Computed values

Crystal	Symmetry	System	Functional	Remark	Result
orthorhombic RuYbS3	Pnma	-	r2SCAN+rVV10	doubtful: the cells may be in different spin or electronic states, so their differences needn't come from the stated change	density of electronic states g(E) within roughly 0.4 eV on either side of the Fermi level 2.265 states/eV per atom
monoclinic ordered WSe0.25Te1.75	Pm	-	r2SCAN+rVV10	-	effective mass of electrons 0.62 m₀
rhombohedral AgK2Fr3SbP	R3m	-	DFT (r2SCAN)	-	mean atomic volume 40.0 Å³ per atom
monoclinic RhNiCs2S4	P2/c	uniaxial [010] strain of -3%	PBEsol+DMFT	-	largest screened d-shell local moment in the paramagnetic phase 0.657 Bohr magnetons; largest unscreened (instantaneous) d-shell local moment 1.218 Bohr magnetons; quasiparticle mass enhancement factor m*/mb 1.845
CsCl-type cobalt monosilicide	-	-4.5% (001) biaxial strain	MACE-MPA-0 (machine-learned potential)	-	energy difference ΔE with respect to the unstrained lattice 14.10 meV atom⁻¹; ⟨σ∥⟩ (tension positive) -5.031 GPa
orthorhombic Ti2PbBaO6	Amm2	-	DFT (r2SCAN)	-	mean atomic volume 12.8 Å³ per atom
MgTiFe4	F-43m	+1% uniaxial strain along [111], other dimensions held	PBEsol+DMFT	-	largest screened d-shell local moment in the paramagnetic phase 0.926 Bohr magnetons; largest unscreened (instantaneous) d-shell local moment 1.971 Bohr magnetons; quasiparticle mass enhancement factor m*/mb 2.282
trigonal Cr3Ta3C2N4	P3m1	-	HSE12s	-	computed band gap 0.00 eV
monoclinic Sn2La5O12	C2/m	-	SevenNet-0 (machine-learned potential)	without LO-TO splitting	top zone-centre optical mode 579 cm-1
orthorhombic RhSrBaH5	Imm2	uniaxial [100] strain of +1.2%	DFT (r2SCAN)	-	mean atomic volume 15.1 Å³ per atom
Cd3MgS3Se	Amm2	-	DFT (r2SCAN)	-	orientationally averaged effective hole mass (harmonic average) 0.396 m₀; 50th-percentile optical transition energy 6.215 eV
hexagonal BiSc3N2	P6_3/mmc	-	PET-OMat-S (machine-learned potential)	-	G_Hill 69.92 GPa; Hill Young's modulus EH 174.9 GPa; stiffness matrix element C11 242.6 GPa; stiffness matrix element C12 91.58 GPa; stiffness matrix element C13 48.80 GPa; stiffness matrix element C33 202.6 GPa
hexagonal Ni3IrSiGe	P-6m2	-	DFT (r2SCAN)	-	density ρ 10.66 g/cm^3; mean nearest-neighbour distance 2.358 angstrom; a-axis lattice constant 4.059 angstrom; unit-cell parameter c 5.122 angstrom; average nearest-neighbor distance at the 11-coordinate Ir site 2.585 angstrom
Ni3AgCuGa3	Pmm2	at 8 GPa	TASK	-	density of electronic states g(E) within roughly 0.2 eV on either side of the Fermi level 0.421 states/eV per atom
orthorhombic BiBa2KO5	Immm	-0.5% (010) biaxial strain	DD-RSH-CAM	-	computed band gap 4.55 eV
monoclinic AgAu5Pd6	P2/m	-	EAM (force field)	-	mean atomic volume 15.8 Å³ per atom
perovskite yttrium scandate	-	uniaxial [001] strain of -2%	DFT (r2SCAN)	-	mean atomic volume 12.2 Å³ per atom
tetragonal Ni3CoPtFe5	P4mm	-	DFT-PBEsol	-	density of electronic states g(E) within roughly 0.2 eV on either side of the Fermi level 0.860 states/eV per atom; spin polarization ratio near the Fermi energy -49.32 %; maximum spin magnetic moment on a single atom 2.673 Bohr magnetons
triclinic Mn2VTiS8	P1	-	PBEsol+DMFT	-	computed band gap 0.00 eV
trigonal Ru3Mo2	P3m1	uniaxial [0001] strain of +1.5%	DFT (r2SCAN)	-	average Poisson strain -0.366 %
orthorhombic Cr2CN	Pmma	-	PBEsol+DMFT	-	computed band gap 0.00 eV
ScGeSbSe4	R3m	+1.6% biaxial strain in the (0001) plane, other dimensions held	rev-vdW-DF2	-	energy difference ΔE with respect to the unstrained lattice 4.003 meV atom⁻¹; ⟨σ∥⟩ (tension positive) 1.689 GPa
Sc5RhPd4	P4/mmm	-1% biaxial strain in the (100) plane	DFT-PBEsol	doubtful	energy difference ΔE with respect to the unstrained lattice 2.054 meV atom⁻¹
tetragonal AlFe2Ti	P4/mmm	-0.75% (100) biaxial strain	EAM (force field)	-	energy difference ΔE with respect to the unstrained lattice 0.440 meV atom⁻¹; ⟨σ∥⟩ (tension positive) -0.621 GPa